First-principles data

When a free-standing 1.82 nm thick (111) film of cubic Nb in Im-3m (19 atomic layers thick, [10-1] transport direction, T = 300 K) is calculated with PBEsol + non-self-consistent spin-orbit coupling on rescaled r2SCAN geometries (remark: not checked against measurements; functionals differ widely on its moments), the ballistic conductance per width (Fermi level shifted by -0.2 eV) is 20.0 G₀/nm, the ballistic conductance per width (Fermi level shifted by -0.1 eV) is 17.0 G₀/nm, the ballistic conductance per width (Fermi level shifted by +0.1 eV) is 14.2 G₀/nm and the ballistic conductance per width (Fermi level shifted by +0.2 eV) is 13.0 G₀/nm.
When wurtzite AlN with Be on 4.17% of the cation sites and Ti on 4.17% of the cation sites (stress-free, one quasi-random Al44Be2Ti2N48 cell) is calculated with r2SCAN+rVV10, the effective coordination number of N is 4.0 and the mean bond length of N is 1.887 Å.
We ran rev-vdW-DF2 on Sn in place of one Ru atom in the top plane of the Al/Ru-terminated RuAl(110) surface and found that its height of Sn above the clean surface's top atoms is 0.69 Å, its displacement of Sn from the lattice site is 0.71 Å, its distance from Sn to the nearest Al is 2.82 Å, its distance from Sn to the nearest Ru is 2.93 Å, its Bader charge of Sn is -0.28 e and its largest displacement of a host atom is 0.19 Å.
When the reaction Na-O + HF → Na-F + H-O of one molecule with one Na-O bond in glassy Na₂Si₂O₅ (on average for 3 bonds taken as representative) is calculated with rev-vdW-DF2 on r2SCAN+rVV10 geometries (remark: the same calculation in r2SCAN+rVV10 missed its lab check on reaction energies; a learned potential made the glass; the search is unsure in glasses with a metal; many such bonds gave no path; at some sites the attacked bond doesn't fully break), the reaction energy (from the free gas and the empty glass, negative if favourable) is -0.77 eV.
We ran PBE0-D3(BJ) on r2SCAN+rVV10 geometries on the reaction Ti-O + HBr → Ti-Br + H-O of one molecule with one Ti-O bond in glassy TiO₂ (single typical site: bond length 1.74 Å, Ti under attack with 6 O neighbors, departing O with 2 Ti neighbors and a bond angle of 165°) (remark: a learned potential made the glass) and found that its theoretical gap of the cell at Γ (before the molecule comes) is 4.96 eV.
When an O atom (bonded to 2 In, 1 Ga and 1 Zn; 2.88 Å from the defect) at an O vacancy with one H 2.3 Å away (charge -1; as H on metal; the missing O was bonded to 2 In and 2 Ga; the metals nearest to the vacant site are In at 1.8 Å, Ga at 2.2 Å, In at 2.4 Å, Ga at 2.4 Å and In at 2.8 Å) in amorphous In-Ga-Zn-O (In:Ga:Zn = 3:2:1) is calculated with DFT-r2SCAN (remark: such values missed their lab check; a learned potential made the glass; metals trap two of the electrons, and in HSE06 such forms are almost never as stable as charge +1), the quadrupole coupling C_Q of ¹⁷O is 2.62 MHz and the field-gradient asymmetry η is 0.59.
We ran ωB97X-D3(BJ) on the gas-phase abstraction Ru(cymene)(chd) + CH3 → Ru(cyclo[CH2CHCHCHCHCH])(cymene) + CH4 (chd: 1,3-cyclohexadiene, cymene: p-cymene) and found that its Hirshfeld charge on the Ru in the first product is 0.29 e, its C-H distance (new bond in the second product) is 1.10 Å, its C-H Mayer bond order (new bond in the second product) is 1.00 and its Hirshfeld charge on the C in the second product is -0.17 e.
When an O atom (bonded to 3 Hf at 2.08 to 2.16 Å and 1 Ti at 2.23 Å; 2.9 Å from the defect's centre; 2.2 Å into the monoclinic HfO2(010) from the electrode's outer plane) at an O vacancy (2.2 Å into the monoclinic HfO2(010) from the electrode's outer plane) in a stack of monoclinic HfO₂(010) sandwiched between TiN(001) electrodes is calculated with LAK ΔSCF on r2SCAN geometries (remark: atoms' shifts narrowly missed their lab check; one small model of the interface; the stack has a lower, rebuilt form; the oxide's binding energies are probably too high), the core-level O 1s binding energy (from the Fermi level, calibrated to one measured line) is 531.57 eV.
When the Nb-vacancy pair (Nb_Zr–V_O) in baddeleyite (ZrO₂) (charge 0, spin 1/2, on the O site with 4 Zr at a mean 2.21 Å, about C1 symmetry, nucleus: Zr with 6 O at 2.07 to 2.22 Å, 3.39 Å from the atom with the most spin) is calculated with DFT-HSE06 (remark: hardly checked against measurements for such a metal; the isotropic part lacks core polarization), the axial ⁹¹Zr hyperfine coupling b (A∥ = a + 2b) is 1.72 MHz.
We ran a collision-limit estimate on CCSD(T)//PBE0-D3(BJ) on the gas-phase reaction [Y(NHMe)3]2 → 2 Y(NHMe)3 (remark: not checked against measurements) and found that its log10 of an upper bound on the high-pressure rate constant in s⁻¹ (400 °C) is -0.6.
When a tetragonal P4mm BaTiO₃(001) ferroelectric capacitor with Al(001) electrodes under short-circuit boundary conditions (17 cation planes thick, ending in BaO, fcc Al strained to fit the film, started as one domain, polarity named as it started) is calculated with LDA on r2SCAN+rVV10 geometries (remark: the same calculation in HSE06 missed its lab check; the film split into two opposed domains, so its polarization and field are only means; an electrode reconstructed; sensitive to spin; carriers spilled into the film in r2SCAN+rVV10, so barriers and fields reflect a pinned band edge, not the interface; rough, as the potential in the film isn't linear), the electron barrier (interface that the polarization points away from) is -0.41 eV, the electron barrier (interface that the polarization points toward) is -0.43 eV, the hole barrier (interface that the polarization points away from) is 2.14 eV and the hole barrier (interface that the polarization points toward) is 2.15 eV.
We ran RPBE//rev-vdW-DF2 on the reaction I2* → 2 I* on Si-terminated MnP-type RhSi(011) (axes b < a < c) precovered with 8.8 Cl per nm² (1.58 nm² surface supercell) (remark: the saddle has no imaginary mode on a rigid slab; any barrier to entering the layer is left out) and found that its energy of the transition state relative to the gas-phase reactant is 1.52 eV.
When the reaction Si-CH3 + H2S → Si-SH + CH4 of one molecule with one Si-CH3 bond in organosilica glass (SiCOH) with equimolar CH3 and Si (model composition Si₂₂C₂₂O₃₃H₆₆) (lowest among the bonds of this kind examined) is calculated with r2SCAN on r2SCAN+rVV10 geometries (remark: the same calculation in r2SCAN+rVV10 missed its lab check on reaction energies; the glass is a bond-switching model), the reaction energy (from the free gas and the empty glass, with the by-product removed to the gas, negative if favourable) is -0.77 eV.
We ran PBEsol ΔSCF on HSE06 geometries on a Hf atom (bonded to 6 O at 2.03 to 2.19 Å; 3.4 Å from the defect's centre; 0.1 Å into the amorphous InGaZnO4 from the interface) at an O vacancy with added H (charge +3; 2.7 Å into the amorphous HfO2 from the interface) in a stack of amorphous HfO₂/amorphous InGaZnO₄ heterostructure (remark: atoms' shifts narrowly missed their lab check; one small model of the interface; includes a wider rearrangement of the stack; atoms move off their sites; the passivant doesn't stay bonded at the defect; the frozen core made Hf's shifts 21% too large in test molecules) and found that its core-level Hf 4f binding-energy shift (relative to the same atom without the defect) is 0.33 eV, its initial-state part of the Hf 4f shift (relative to the same atom without the defect) is 0.25 eV and its final-state (screening) part of the Hf 4f shift (relative to the same atom without the defect) is 0.08 eV.
We ran HSE06 on r2SCAN geometries on an O atom (bonded to 3 Ga; 3.96 Å from the defect) at an O vacancy with one H 4.1 Å away (charge -1; as H on metal; the missing O was bonded to 2 Ga and 1 Zn; the metals nearest to the vacant site are Zn at 1.3 Å, Ga at 1.4 Å, Ga at 2.5 Å, Ga at 3.3 Å and Ga at 3.7 Å) in a-GaZnO (Ga:Zn = 2:1) (remark: such values missed their lab check; a learned potential made the glass; metals trap two of the electrons; includes a lasting rearrangement of the glass) and found that its quadrupole coupling C_Q of ¹⁷O is 6.10 MHz.
We ran r2SCAN-D4/SMD//B3LYP-D4 on the aqueous cleavage of the Si-O bond of Si(OSiH3)F2-OSiH3 (a cluster model of SiO2) by F⁻ (4 further explicit waters, etchant at 1 mol/L, an alternative to the lowest path found, associative path) (remark: this method missed its lab check) and found that its Gibbs energy barrier at 25 °C (largest rise from the reactants or any minimum reached first) is 41.5 kJ/mol.